formula, space group, system, method, remark, electron affinity χ [eV], experiment
La2S3, C2/m, "(010) surface, 18.9 Å film", HSE06, -, 2.51, -
CdO, -, "(110) surface slab, about 11 Å thick, with Mg for the outermost Cd", GGA-PBEsol, -, 4.16, -
S3SeSnZr, Cm, "two-dimensional crystal, 2 layers", rev-vdW-DF2, doubtful: the smearing may have much effect on the result, 6.35, -
AsBiIn2, I-42d, "(110) face, 6.9 Å film", TASK, -, 3.68, -
LaO4Ta, I41/a, "(001) face, 11.5 Å film", HSEsol, -, 2.08, -
Pb4Cd2Se5Te, P-3m1, "(10-10) surface, 7.4 Å film", HSE06, -, 3.77, -
LuPo2Tl, R-3m, "(11-20) face, 8.8 Å film", WC, -, 3.29, -
ordered MgS0.2Te0.8, I-4m2, "(100) face, 6.7 Å film", GGA-PBEsol, "doubtful: the cells may differ in a second way, such as a distortion that only some of them made, so their differences needn't come from the stated change", 3.44, -
Ge2H3Si10, -, "two-dimensional crystal, with F for the outermost H", sX-LDA, -, 6.66, -
BaIn2Te4, P4/nbm, "(101) face, 8.1 Å film", r2SCAN+D4, -, 3.98, -
ordered Sc0.25In0.25Ga0.5N, C2/m, "(010) face, 7.8 Å film", HSE06, -, 4.30, -
La2Fe2O3S2, I4/mmm, "(100) surface, 3.9 Å film", r²SCAN, -, 4.25, -
InBiTe, Pnma, "(010) surface, 6.7 Å film", r²SCAN, -, 3.87, -
marcasite-type OsTe2, -, "(010) face, 6.4 Å film", N12, -, 4.35, -
Ag4SbSe4, C2/m, "(110) face, 7.4 Å film", r²SCAN, -, 5.50, -
CuInSe3Sr, P21/m, "(010) face, 4.0 Å film", GGA-PBEsol, -, 3.65, -
ordered AlP0.6As0.4, Cm, "(010) face, 7.8 Å film", WC, -, 4.23, -
CuHg2BS4, I-4, "(100) surface, 13.6 Å film", SCAN+rVV10, -, 5.32, -
BeCd3S4, I-42m, "(100) face, 5.6 Å film", r²SCAN, -, 5.13, -
BiSbSnZn, R3m, "(11-20) face, 4.5 Å film", r2SCAN+SOC, -, 4.17, -
CdSe, Pmmn, "(100) face, 8.6 Å film", GGA-PBEsol, -, 4.38, "CdSe (wurtzite, P63mc): electron affinity 4.95 eV (300 K)"
MgPbSSe, P-6m2, "(11-20) face, 6.0 Å film", HISS, -, 4.15, -
Pb6S2SeTe3, C2/m, "(010) face, 19.7 Å film", vdW-DF2, -, 4.42, -
F8MgY2, C2/m, "(001) face, 4.3 Å film", r²SCAN, -, 1.69, -
Pd2SeS3, P21, "(100) surface, 5.8 Å film", rev-vdW-DF2, -, 4.82, -
Mg2O7V2, C2/m, "(110) face, 15.1 Å film", HSE06, -, 4.13, -
Ge3Ni2O8, C2/m, "(110) face, 9.8 Å film", r²SCAN, -, 4.82, -
GeSi5, R32, "(0001) surface, 12.7 Å film, hydrogen-capped", SCAN, -, 3.72, -
ordered BeSn0.5Si0.5P2, I-4, "(100) face, 10.5 Å film", r2SCAN+rVV10, -, 5.07, -
Ga2PSb, P3m1, "(11-20) surface, 10.2 Å film", LDA, -, 4.21, -
Li2S4SiZn, I-4, "(100) face, 13.8 Å film", r²SCAN, -, 3.19, -
ordered Mg0.5Hg0.25Zn0.25S, I-42m, "(100) face, 14.2 Å film", WC, -, 3.45, -